Computed values

## β-MoB(010) surface
r2SCAN results
surface formation energy: 2.80 J/m^2

## Dy2CO in C2/c, (11-1) surface
r2SCAN results
surface formation energy: 1.37 J/m^2

## ZnHg2Se3(010) surface in Cc
r2SCAN+rVV10 results
surface formation energy: 0.37 J/m^2

## PmHg2Te in Cmcm, (010) surface
r2SCAN+rVV10 results
surface formation energy: 0.68 J/m^2

## BaSnGe3O9 in P-6c2, (11-22) surface
r2SCAN results
surface formation energy: 1.09 J/m^2

## Cs2SnTe5 in I4/mcm, (110) surface
r2SCAN+rVV10 results
surface formation energy: 0.28 J/m^2

## ordered Mg0.875Cd0.0625Zn0.0625O(110) surface in P4/mmm
r2SCAN results
surface formation energy: 2.02 J/m^2

## Hf2CuSi4 in Cmcm, (061) surface
r2SCAN results
surface formation energy: 1.69 J/m^2

## TaTi4C4(001) surface in C2/m
r2SCAN results
surface formation energy: 2.43 J/m^2

## CaAl4O7 in C2/c, (100) surface
r2SCAN results
surface formation energy: 0.93 J/m^2

## Fe5Ga2Si in P4/mmm, (100) surface
r2SCAN results
surface formation energy: 1.39 J/m^2

## In5CdTm2(113) surface in P4/mmm
r2SCAN results
surface formation energy: 0.92 J/m^2

## ordered Mg0.75Cd0.25Te(331) surface in P-43m
r2SCAN+rVV10 results
surface formation energy: 0.54 J/m^2

## Zn3CoSc4(104) surface in P4/mmm
r2SCAN results
surface formation energy: 1.48 J/m^2

## SnCdNa2S4(301) surface in I-4
r2SCAN results
surface formation energy: 0.44 J/m^2

## FeB2 in Pnma, (110) surface, no spin
PBEsol results
surface formation energy: 3.24 J/m^2